formula, symmetry, system, theory, remark, result, expt.
C₄H₇BrINO₂, Cc, -, HSE06, -, mean atomic volume 16.4 A^3/atom, -
CuSc₂, I4/mmm, -, PET-OMat-S (machine-learned potential), -, VRH shear modulus G 31.01 GPa; E_Hill 80.32 GPa; elastic stiffness c11 95.93 GPa; elastic stiffness c12 42.97 GPa; elastic stiffness c13 55.37 GPa; elastic stiffness c33 89.34 GPa, -
HfN₃Ti₂, C2/m, -, SCAN, doubtful: it includes the strain energy of another functional's geometry, formation energy -1.97 eV atom⁻¹, -
CGa₂Ti₆, Fm3̄m, -, MACE-MPA-0 (machine-learned potential), -, VRH shear modulus G 54.65 GPa; E_Hill 145.0 GPa; elastic stiffness c11 169.9 GPa; elastic stiffness c12 124.1 GPa; elastic stiffness c44 96.47 GPa; Poisson's ratio (Hill) 0.327, -
AlMnRuTi, F4̄3m, spins up-up-down-down, PBEsol, -, lattice parameter a 5.970 angstrom; crystallographic density D_x 7.207 g/cc; average nearest-neighbor distance 2.585 angstrom, -
tetragonal scheelite BiVO4, I41/a, -0.8% biaxial strain in the (001) plane, HSE06, -, strain component in the direction normal to (001) 0.901 %, -
Co₂InNi₂Pd, P3m1, -, PBEsol, -, formation energy 0.07 eV atom⁻¹, -
As₂K₂LiRb₃, R3̄m, -, HSE06, -, formation energy -0.40 eV atom⁻¹, -
Pt2Co3, P-3m1, -, SevenNet-0 (machine-learned potential), -, lowest zone-centre optic mode frequency (negative when imaginary) 24.94 cm^-1, -
I₆K₂Sn, P2₁/c, -, r2SCAN, -, effective mass of electrons 0.69 m₀, -
ZrPdCuIn, F-43m, -, MGGAC, -, D(E) averaged from about 0.2 eV below to about 0.2 eV above E_F 0.364 states/eV per atom; mean Fermi velocity ⟨v_F⟩ 4.923 10⁵ m/s, -
BiCsHIn, P3m1, -2% biaxial strain in the (0001) plane, HSE06, doubtful, calculated lowest direct band-gap energy E_dir 0.627 eV, -
Cu₄LaMg₂Sm, P6̄m2, -, PBEsol, -, mean atomic volume 19.5 A^3/atom, -
NbW₇, P4/mmm, at 8 GPa, OFR2, -, mean atomic volume 15.6 A^3/atom, -
LaNiAl, C2/m, +2.25% shear strain between [010] and [100], HISS+SOC, -, calculated bandgap 0.00 eV, "unstrained LaNiAl (phase not stated): band gap = 0 eV (a metal, no gap)"
Br₄CaSn, C2/m, -, r²SCAN+rVV10, -, calculated bandgap 2.77 eV, -
MnO₄Rb₃, I4̄2m, -, DD-RSH-CAM, -, calculated bandgap 6.23 eV, -
Ge₂S₈SiSn, P4̄, on the lattice of SnGe2SiSe8, HSE06, -, calculated lowest direct band-gap energy E_dir 3.485 eV; median optical transition energy 6.602 eV, -
C₆H₁₀Cl₄N₄Ni, P1̄, -, r²SCAN+D3(BJ), -, crystallographic density D_x 1.890 g/cc; average nearest-neighbor distance 1.271 angstrom; lattice parameter a 6.793 angstrom; b-axis lattice constant 7.024 angstrom; cell parameter along the c axis 7.059 angstrom; average of the 4 shortest interatomic distances from the Ni site 2.187 angstrom, -
Ba₂IKO₆, R3̄, -, HSE06, -, lattice parameter a 6.230 angstrom; cell parameter along the c axis 14.58 angstrom; crystallographic density D_x 5.454 g/cc; average nearest-neighbor distance 2.106 angstrom, -
Al5Ga3N8, C222, +1.5% uniaxial strain along [100], HSE06, -, effective mass of electrons 0.33 m₀, -
MoN₃Nb₃, Immm, -, HSE06, -, calculated bandgap 0.00 eV, -
As₂Zn, Pa3̄, -, r²SCAN+D4, doubtful: it includes the strain energy of another functional's geometry, energy relative to the P3̄m1 phase -2.47 meV atom⁻¹, -
AgBa₂GaO₄, P4/mmm, -, mBJ, -, harmonic average of the effective mass of holes over crystal directions 0.850 m₀, -